Calculated properties

RPBE predicts that a single Co adatom on one layer of pseudomorphic Pd on Cu(100) (remark: not checked against measurements; the adatom is partly embedded, or the surface buckles under it; probably depends on the cell's size; the added element's arrangement is assumed) has a hopping diffusion barrier in the easiest direction of 0.498 eV and a barrier for exchange with a surface atom of 0.799 eV.

RPBE gives a bismuth adatom on platinum (111) (remark: the same calculation in r2SCAN+rVV10 missed its lab check on barriers) a hopping diffusion barrier in the easiest direction of 0.205 eV.

RPBE predicts that a titanium adatom on palladium (111) (remark: the same calculation in r2SCAN+rVV10 missed its lab check on barriers; the program warned about an electronic state; the slab's magnetism may be an artefact) has a hopping diffusion barrier in the easiest direction of 0.127 eV.

RPBE predicts that a single Zn adatom on Al(100) (remark: the same calculation in r2SCAN+rVV10 missed its lab check on barriers) has a hopping diffusion barrier in the easiest direction of 0.537 eV and a barrier for exchange with a surface atom of 0.351 eV.

r2SCAN+rVV10 gives a single W adatom on Ru(0001) with Sb in a quarter of its top layer (remark: not checked against measurements; the adatom is metastable, as it's lower once it enters or rearranges the surface; it may sink or react before it hops; the program warned about an electronic state; the slab's magnetism may be an artefact; the added element's arrangement is assumed) a hopping diffusion barrier in the easiest direction of 1.350 eV and a barrier for exchange with a surface atom of 1.007 eV.

PBEsol predicts that a single V adatom on monolayer MoSe2 (remark: the same calculation in r2SCAN+rVV10 missed its lab check on barriers; a closer site of lower spin may have been missed) has a hopping diffusion barrier in the easiest direction of 0.719 eV.

r2SCAN+rVV10 predicts that Co on Ta(110)-supported pseudomorphic bilayer W (one adatom) (remark: not checked against measurements; the added element's arrangement is assumed) has a hopping diffusion barrier in the easiest direction of 0.594 eV.

r2SCAN+rVV10 predicts that an individual magnesium atom adsorbed on Si(111) whose outermost atoms are each terminated by one chlorine atom (remark: this method missed its lab check on barriers; the adatom is metastable, as it's lower once it enters or rearranges the surface) has a hopping diffusion barrier in the easiest direction of 0.321 eV.

rev-vdW-DF2 gives a single Zr adatom on θ-TaN(0001) where NH fills every position of the next N (remark: the same calculation in r2SCAN+rVV10 missed its lab check on barriers; it has partly or wholly broken a bond of the surface; an idealized termination) a hopping diffusion barrier in the easiest direction of 1.482 eV.

PBEsol gives an individual vanadium adatom on the surface of monolayer 1T-ZrS2 (remark: the same calculation in r2SCAN+rVV10 missed its lab check on barriers) a hopping diffusion barrier in the easiest direction of 1.158 eV.

RPBE gives an isolated V adatom on O-terminated TiN(111) (a full O monolayer in place of the next N layer) (remark: the same calculation in r2SCAN+rVV10 missed its lab check on barriers; functionals disagree on its spin; an idealized termination) a hopping diffusion barrier in the easiest direction of 0.823 eV.

RPBE predicts that a single B adatom on bare W-terminated WC(0001) (remark: the same calculation in r2SCAN+rVV10 missed its lab check on barriers) has a hopping diffusion barrier in the easiest direction of 0.182 eV.